amorphous InGaZnO4, O atom (neighbours Ga at 1.81 Å (which has 3 O), Zn at 1.99 Å (4 O), In at 2.16 Å (6 O); 1.86 Å from the defect) at an O vacancy (charge +1; the missing O was bonded to 2 Ga and 1 Zn; nearest metals Ga at 1.7 Å, Ga at 1.8 Å, Zn at 2.0 Å, In at 3.7 Å and Zn at 3.8 Å) | DFT-r2SCAN (remark: not checked against measurements; a learned potential made the glass; this form is never the stable one in HSE06) | ¹⁷O a_iso -105 MHz | oxygen-17 principal hyperfine parameter A of smallest magnitude -88.0 MHz | intermediate-magnitude ¹⁷O A-tensor principal component -89.0 MHz | largest-magnitude principal value of the ¹⁷O hyperfine tensor -138 MHz
amorphous InZnO_x (In/Zn = 1/3), O atom (neighbours Zn at 1.97 Å (which has 4 O), Zn at 2.07 Å (5 O), In at 2.17 Å (6 O), In at 2.24 Å (6 O); H at 2.12 Å; 2.12 Å from the defect) at interstitial H (charge 0; as H on metal; nearest metals Zn at 1.7 Å, Zn at 2.1 Å, Zn at 2.8 Å, Zn at 3.0 Å and Zn at 3.1 Å) | DFT-r2SCAN (remark: a learned potential made the glass; the structure isn't a minimum in HSE06; this form is never the stable one in HSE06) | ¹⁷O a_iso -57.0 MHz | oxygen-17 principal hyperfine parameter A of smallest magnitude -37.0 MHz | intermediate-magnitude ¹⁷O A-tensor principal component -38.0 MHz | largest-magnitude principal value of the ¹⁷O hyperfine tensor -96.0 MHz
amorphous Ga-Zn oxide (Ga:Zn = 1:5), O atom (neighbours Ga at 1.85 Å (which has 4 O), Zn at 1.90 Å (3 O), Zn at 1.98 Å (4 O); 3.45 Å from the defect) at an O vacancy holding one H (charge 0; as H on metal; the missing O was bonded to 4 Zn; nearest metals Zn at 1.9 Å, Zn at 1.9 Å, Zn at 1.9 Å, Zn at 2.7 Å and Zn at 2.9 Å) | DFT-r2SCAN (remark: not checked against measurements; a learned potential made the glass; it may ionize in a larger cell; this form is never the stable one in HSE06) | ¹⁷O a_iso -60.9 MHz | oxygen-17 principal hyperfine parameter A of smallest magnitude -48.1 MHz | intermediate-magnitude ¹⁷O A-tensor principal component -48.4 MHz | largest-magnitude principal value of the ¹⁷O hyperfine tensor -86.1 MHz
amorphous indium gallium zinc oxide with an atomic ratio of In:Ga:Zn = 2:1:2, O atom (neighbours Ga at 1.89 Å (which has 4 O), Zn at 1.97 Å (3 O), In at 2.24 Å (6 O), In at 2.50 Å (6 O); 3.17 Å from the defect) at an O vacancy (charge +1; the missing O was bonded to 2 In, 1 Ga and 1 Zn; nearest metals Zn at 1.9 Å, In at 2.2 Å, Ga at 2.4 Å, In at 2.6 Å and Zn at 3.1 Å) | DFT-r2SCAN (remark: not checked against measurements; a learned potential made the glass; it may ionize in a larger cell; this form is never the stable one in HSE06) | ¹⁷O a_iso -63.1 MHz | oxygen-17 principal hyperfine parameter A of smallest magnitude -57.9 MHz | intermediate-magnitude ¹⁷O A-tensor principal component -58.2 MHz | largest-magnitude principal value of the ¹⁷O hyperfine tensor -73.2 MHz
amorphous indium gallium zinc oxide with an atomic ratio of In:Ga:Zn = 10:1:1, O atom (neighbours In at 2.17 Å (which has 4 O), In at 2.18 Å (6 O), In at 2.21 Å (6 O), In at 2.39 Å (6 O); 3.0 Å from the defect) at an O vacancy (charge +1; the missing O was bonded to 3 In; nearest metals In at 2.0 Å, In at 2.2 Å, In at 2.3 Å, In at 3.1 Å and In at 3.6 Å) | HSE06 on r2SCAN geometries (remark: not checked against measurements; a learned potential made the glass; it may ionize in a larger cell; this form is never the stable one in HSE06) | ¹⁷O a_iso -52.7 MHz | oxygen-17 principal hyperfine parameter A of smallest magnitude -44.7 MHz | intermediate-magnitude ¹⁷O A-tensor principal component -45.0 MHz | largest-magnitude principal value of the ¹⁷O hyperfine tensor -68.3 MHz
amorphous InZnO_x (In/Zn = 1/1), O atom (neighbours Zn at 1.91 Å (which has 3 O), In at 2.24 Å (6 O), In at 2.26 Å (5 O), In at 2.43 Å (4 O); 2.39 Å from the defect) at an O vacancy (charge +1; the missing O was bonded to 1 In and 2 Zn; nearest metals Zn at 1.8 Å, In at 2.0 Å, Zn at 2.3 Å, Zn at 3.4 Å and Zn at 3.5 Å) | HSE06 on r2SCAN geometries (remark: not checked against measurements; a learned potential made the glass; this form is never the stable one in HSE06) | ¹⁷O a_iso -51.2 MHz | oxygen-17 principal hyperfine parameter A of smallest magnitude -39.7 MHz | intermediate-magnitude ¹⁷O A-tensor principal component -39.8 MHz | largest-magnitude principal value of the ¹⁷O hyperfine tensor -74.0 MHz
amorphous GaZnO_x (Ga/Zn = 1/1), O atom (neighbours Ga at 1.83 Å (which has 3 O), Ga at 1.86 Å (4 O), Zn at 1.94 Å (4 O); 5.49 Å from the defect) at an O vacancy holding one H (charge 0; as H on metal; the missing O was bonded to 3 Ga; nearest metals Ga at 1.8 Å, Ga at 1.9 Å, Ga at 2.3 Å, Zn at 3.1 Å and Zn at 3.2 Å) | HSE06 on r2SCAN geometries (remark: not checked against measurements; a learned potential made the glass; this form is never the stable one in HSE06) | ¹⁷O a_iso -40.1 MHz | oxygen-17 principal hyperfine parameter A of smallest magnitude -22.1 MHz | intermediate-magnitude ¹⁷O A-tensor principal component -22.4 MHz | largest-magnitude principal value of the ¹⁷O hyperfine tensor -75.6 MHz
amorphous indium gallium zinc oxide with an atomic ratio of In:Ga:Zn = 4:1:1, O atom (neighbours Ga at 1.93 Å (which has 4 O), In at 2.07 Å (4 O), In at 2.27 Å (6 O), In at 2.51 Å (6 O); 3.47 Å from the defect) at an O vacancy (charge +1; the missing O was bonded to 3 In and 2 Zn; nearest metals In at 2.4 Å, Zn at 2.4 Å, In at 2.5 Å, Zn at 2.5 Å and In at 2.6 Å) | HSE06 on r2SCAN geometries (remark: not checked against measurements; a learned potential made the glass; it may ionize in a larger cell; this form is never the stable one in HSE06) | ¹⁷O a_iso -42.5 MHz | oxygen-17 principal hyperfine parameter A of smallest magnitude -32.3 MHz | intermediate-magnitude ¹⁷O A-tensor principal component -32.9 MHz | largest-magnitude principal value of the ¹⁷O hyperfine tensor -62.4 MHz
amorphous indium gallium zinc oxide with an atomic ratio of In:Ga:Zn = 1:2:1, O atom (neighbours Ga at 1.81 Å (which has 3 O), In at 2.07 Å (5 O), Zn at 2.07 Å (4 O); 4.4 Å from the defect) at an O vacancy holding one H (charge 0; as H on metal; the missing O was bonded to 1 In, 1 Ga and 1 Zn; nearest metals Ga at 1.8 Å, In at 2.1 Å, Zn at 2.5 Å, Ga at 2.9 Å and Zn at 3.1 Å) | DFT-r2SCAN (remark: not checked against measurements; a learned potential made the glass; it may ionize in a larger cell; this form is never the stable one in HSE06) | ¹⁷O a_iso -33.5 MHz | oxygen-17 principal hyperfine parameter A of smallest magnitude -23.2 MHz | intermediate-magnitude ¹⁷O A-tensor principal component -23.8 MHz | largest-magnitude principal value of the ¹⁷O hyperfine tensor -53.6 MHz
amorphous InGaO_x (In/Ga = 1/1), O atom (neighbours Ga at 2.06 Å (which has 4 O), In at 2.12 Å (6 O), In at 2.27 Å (5 O), In at 2.29 Å (7 O); 3.04 Å from the defect) at an O vacancy (charge +1; the missing O was bonded to 1 In and 2 Ga; nearest metals Ga at 1.7 Å, Ga at 1.8 Å, In at 2.5 Å, In at 3.5 Å and In at 3.8 Å) | LAK on r2SCAN geometries (remark: not checked against measurements; a learned potential made the glass; this form is never the stable one in HSE06) | ¹⁷O a_iso -46.0 MHz | oxygen-17 principal hyperfine parameter A of smallest magnitude -36.4 MHz | intermediate-magnitude ¹⁷O A-tensor principal component -36.5 MHz | largest-magnitude principal value of the ¹⁷O hyperfine tensor -65.2 MHz
amorphous GaZnO_x (Ga/Zn = 2/1), O atom (neighbours Ga at 1.89 Å (which has 3 O), Ga at 1.92 Å (4 O), Ga at 1.92 Å (4 O); 2.55 Å from the defect) at an O vacancy (charge +1; the missing O was bonded to 2 Ga and 1 Zn; nearest metals Ga at 1.4 Å, Ga at 1.8 Å, Zn at 2.6 Å, Ga at 3.5 Å and Zn at 3.6 Å) | LAK on r2SCAN geometries (remark: not checked against measurements; a learned potential made the glass; this form is never the stable one in HSE06) | ¹⁷O a_iso -51.5 MHz | oxygen-17 principal hyperfine parameter A of smallest magnitude -39.5 MHz | intermediate-magnitude ¹⁷O A-tensor principal component -39.7 MHz | largest-magnitude principal value of the ¹⁷O hyperfine tensor -75.5 MHz
amorphous In-Ga-Zn oxide (In:Ga:Zn = 5:1:6), O atom (neighbours Zn at 1.95 Å (which has 4 O), Zn at 1.98 Å (4 O), Zn at 2.04 Å (5 O), In at 2.21 Å (4 O); 3.39 Å from the defect) at an O vacancy (charge +1; the missing O was bonded to 1 In, 1 Ga and 2 Zn; nearest metals Ga at 1.9 Å, In at 2.0 Å, Zn at 2.0 Å, Zn at 2.8 Å and Zn at 2.9 Å) | DFT-r2SCAN (remark: not checked against measurements; a learned potential made the glass; it may ionize in a larger cell; this form is never the stable one in HSE06) | ¹⁷O a_iso -39.1 MHz | oxygen-17 principal hyperfine parameter A of smallest magnitude -30.6 MHz | intermediate-magnitude ¹⁷O A-tensor principal component -31.1 MHz | largest-magnitude principal value of the ¹⁷O hyperfine tensor -55.7 MHz
amorphous InZnO_x (In/Zn = 5/1), O atom (neighbours Zn at 1.98 Å (which has 4 O), In at 2.11 Å (4 O), In at 2.19 Å (4 O), In at 2.31 Å (6 O); 2.42 Å from the defect) at an O vacancy (charge +1; the missing O was bonded to 3 In; nearest metals In at 2.0 Å, In at 2.0 Å, In at 2.3 Å, Zn at 3.4 Å and Zn at 3.5 Å) | DFT-r2SCAN (remark: not checked against measurements; a learned potential made the glass; it may ionize in a larger cell; this form is never the stable one in HSE06) | ¹⁷O a_iso -98.0 MHz | oxygen-17 principal hyperfine parameter A of smallest magnitude -86.0 MHz | intermediate-magnitude ¹⁷O A-tensor principal component -87.0 MHz | largest-magnitude principal value of the ¹⁷O hyperfine tensor -122 MHz
amorphous GaZnO_x (Ga/Zn = 1/2), O atom (neighbours Ga at 1.82 Å (which has 3 O), Zn at 1.95 Å (5 O), Zn at 1.96 Å (4 O); 3.78 Å from the defect) at interstitial H (charge 0; as a hydroxyl; nearest metals Ga at 2.4 Å, Zn at 2.5 Å, Ga at 2.6 Å, Zn at 2.7 Å and Zn at 2.8 Å) | DFT-r2SCAN (remark: not checked against measurements; a learned potential made the glass; this form is never the stable one in HSE06) | ¹⁷O a_iso -71.0 MHz | oxygen-17 principal hyperfine parameter A of smallest magnitude -57.0 MHz | intermediate-magnitude ¹⁷O A-tensor principal component -58.0 MHz | largest-magnitude principal value of the ¹⁷O hyperfine tensor -98.0 MHz
amorphous indium gallium zinc oxide with an atomic ratio of In:Ga:Zn = 1:3:6, O atom (neighbours Ga at 1.86 Å (which has 3 O), Zn at 2.02 Å (4 O), Zn at 2.10 Å (4 O), Zn at 2.16 Å (5 O); 3.2 Å from the defect) at an O vacancy (charge +1; the missing O was bonded to 1 Ga and 2 Zn; nearest metals Zn at 1.6 Å, Ga at 1.8 Å, Zn at 2.4 Å, Zn at 2.6 Å and Ga at 2.8 Å) | DFT-r2SCAN (remark: not checked against measurements; a learned potential made the glass; this form is never the stable one in HSE06) | ¹⁷O a_iso -27.9 MHz | oxygen-17 principal hyperfine parameter A of smallest magnitude -16.3 MHz | intermediate-magnitude ¹⁷O A-tensor principal component -16.5 MHz | largest-magnitude principal value of the ¹⁷O hyperfine tensor -51.1 MHz
amorphous InGaO_x (In/Ga = 1/2), O atom (neighbours Ga at 1.84 Å (which has 5 O), Ga at 1.90 Å (4 O), In at 2.23 Å (3 O); 3.61 Å from the defect) at an O vacancy holding one H (charge 0; as H on metal; the missing O was bonded to 1 In and 3 Ga; nearest metals Ga at 2.1 Å, In at 2.1 Å, Ga at 2.3 Å, Ga at 2.4 Å and Ga at 3.3 Å) | LAK on r2SCAN geometries (remark: not checked against measurements; a learned potential made the glass; this form is never the stable one in HSE06) | ¹⁷O a_iso -71.1 MHz | oxygen-17 principal hyperfine parameter A of smallest magnitude -63.0 MHz | intermediate-magnitude ¹⁷O A-tensor principal component -63.2 MHz | largest-magnitude principal value of the ¹⁷O hyperfine tensor -87.1 MHz
amorphous InZnO_x (In/Zn = 1/2), O atom (neighbours Zn at 1.98 Å (which has 4 O), Zn at 2.02 Å (4 O), Zn at 2.12 Å (4 O), In at 2.15 Å (5 O); 2.67 Å from the defect) at an O vacancy holding two H (charge +1; as two H on metals; the missing O was bonded to 1 In and 3 Zn; nearest metals Zn at 1.7 Å, In at 1.9 Å, Zn at 2.2 Å, Zn at 2.7 Å and In at 3.2 Å) | DFT-r2SCAN (remark: a learned potential made the glass; this form is never the stable one in HSE06) | ¹⁷O a_iso -11.7 MHz | oxygen-17 principal hyperfine parameter A of smallest magnitude -0.7 MHz | intermediate-magnitude ¹⁷O A-tensor principal component -0.9 MHz | largest-magnitude principal value of the ¹⁷O hyperfine tensor -33.5 MHz
amorphous InGaO_x (In/Ga = 1/5), O atom (neighbours Ga at 1.83 Å (which has 4 O), Ga at 1.97 Å (5 O), In at 2.11 Å (4 O); 5.81 Å from the defect) at an O vacancy holding one H (charge 0; as H on metal; the missing O was bonded to 3 Ga; nearest metals Ga at 1.8 Å, Ga at 1.8 Å, Ga at 2.4 Å, Ga at 3.4 Å and Ga at 3.5 Å) | LAK on r2SCAN geometries (remark: not checked against measurements; a learned potential made the glass; this form is never the stable one in HSE06) | ¹⁷O a_iso -54.1 MHz | oxygen-17 principal hyperfine parameter A of smallest magnitude -41.1 MHz | intermediate-magnitude ¹⁷O A-tensor principal component -41.3 MHz | largest-magnitude principal value of the ¹⁷O hyperfine tensor -79.8 MHz
amorphous indium gallium zinc oxide with an atomic ratio of In:Ga:Zn = 2:3:1, O atom (neighbours Ga at 1.86 Å (which has 4 O), Zn at 1.93 Å (4 O), In at 2.11 Å (4 O); 2.98 Å from the defect) at an O vacancy (charge +1; the missing O was bonded to 1 In and 2 Ga; nearest metals Ga at 1.8 Å, In at 1.9 Å, Ga at 2.8 Å, Ga at 3.2 Å and Ga at 3.6 Å) | DFT-r2SCAN (remark: not checked against measurements; a learned potential made the glass; this form is never the stable one in HSE06) | ¹⁷O a_iso -47.2 MHz | oxygen-17 principal hyperfine parameter A of smallest magnitude -34.9 MHz | intermediate-magnitude ¹⁷O A-tensor principal component -35.4 MHz | largest-magnitude principal value of the ¹⁷O hyperfine tensor -71.4 MHz
amorphous InZnO_x (In/Zn = 2/1), O atom (neighbours In at 2.10 Å (which has 4 O), In at 2.20 Å (6 O), In at 2.21 Å (5 O), In at 2.29 Å (6 O); 3.2 Å from the defect) at an O vacancy (charge +1; the missing O was bonded to 3 In; nearest metals In at 1.9 Å, In at 2.1 Å, In at 2.2 Å, Zn at 3.5 Å and Zn at 3.6 Å) | LAK on r2SCAN geometries (remark: not checked against measurements; a learned potential made the glass; the structure isn't a minimum in HSE06; it may ionize in a larger cell; this form is never the stable one in HSE06) | ¹⁷O a_iso -50.9 MHz | oxygen-17 principal hyperfine parameter A of smallest magnitude -41.6 MHz | intermediate-magnitude ¹⁷O A-tensor principal component -41.8 MHz | largest-magnitude principal value of the ¹⁷O hyperfine tensor -69.2 MHz
amorphous In-Ga-Zn oxide (In:Ga:Zn = 1:3:2), O atom (neighbours Ga at 1.84 Å (which has 4 O), Ga at 1.84 Å (3 O), Ga at 2.03 Å (5 O); 3.23 Å from the defect) at an O vacancy holding one H (charge 0; as H on metal; the missing O was bonded to 2 Ga and 1 Zn; nearest metals Ga at 1.6 Å, Ga at 1.9 Å, Zn at 2.2 Å, Ga at 3.2 Å and Ga at 3.3 Å) | DFT-r2SCAN (remark: not checked against measurements; a learned potential made the glass; this form is never the stable one in HSE06) | ¹⁷O a_iso -53.0 MHz | oxygen-17 principal hyperfine parameter A of smallest magnitude -43.7 MHz | intermediate-magnitude ¹⁷O A-tensor principal component -44.0 MHz | largest-magnitude principal value of the ¹⁷O hyperfine tensor -71.4 MHz
amorphous InZnO_x (In/Zn = 1/5), O atom (neighbours In at 2.18 Å (which has 6 O), Zn at 2.18 Å (4 O), Zn at 2.20 Å (5 O), In at 2.31 Å (5 O), In at 2.34 Å (6 O); H at 2.30 Å; 2.3 Å from the defect) at interstitial H (charge 0; as H on metal; nearest metals Zn at 1.7 Å, Zn at 2.2 Å, Zn at 2.6 Å, In at 2.6 Å and Zn at 2.6 Å) | LAK on r2SCAN geometries (remark: a learned potential made the glass; this form is never the stable one in HSE06) | ¹⁷O a_iso -54.2 MHz | oxygen-17 principal hyperfine parameter A of smallest magnitude -32.1 MHz | intermediate-magnitude ¹⁷O A-tensor principal component -32.3 MHz | largest-magnitude principal value of the ¹⁷O hyperfine tensor -98.3 MHz
amorphous indium gallium zinc oxide with an atomic ratio of In:Ga:Zn = 1:4:1, O atom (neighbours Ga at 1.87 Å (which has 4 O), Ga at 1.87 Å (4 O), Ga at 2.00 Å (4 O); 4.96 Å from the defect) at an O vacancy holding one H (charge 0; as H on metal; the missing O was bonded to 1 In, 2 Ga and 1 Zn; nearest metals Ga at 1.8 Å, Zn at 2.1 Å, In at 2.3 Å, Ga at 2.5 Å and Ga at 3.5 Å) | HSE06 on r2SCAN geometries (remark: not checked against measurements; a learned potential made the glass; it may ionize in a larger cell; this form is never the stable one in HSE06) | ¹⁷O a_iso -140 MHz | oxygen-17 principal hyperfine parameter A of smallest magnitude -132 MHz | intermediate-magnitude ¹⁷O A-tensor principal component -133 MHz | largest-magnitude principal value of the ¹⁷O hyperfine tensor -154 MHz
amorphous indium gallium zinc oxide with an atomic ratio of In:Ga:Zn = 2:1:3, O atom (neighbours Ga at 1.81 Å (which has 3 O), Ga at 1.83 Å (4 O), In at 2.18 Å (6 O); 3.02 Å from the defect) at an O vacancy (charge +1; the missing O was bonded to 1 Ga and 3 Zn; nearest metals Ga at 1.8 Å, Zn at 1.9 Å, Zn at 2.4 Å, Zn at 2.4 Å and Zn at 3.3 Å) | DFT-r2SCAN (remark: not checked against measurements; a learned potential made the glass; it may ionize in a larger cell; this form is never the stable one in HSE06) | ¹⁷O a_iso -19.8 MHz | oxygen-17 principal hyperfine parameter A of smallest magnitude -9.9 MHz | intermediate-magnitude ¹⁷O A-tensor principal component -10.2 MHz | largest-magnitude principal value of the ¹⁷O hyperfine tensor -39.4 MHz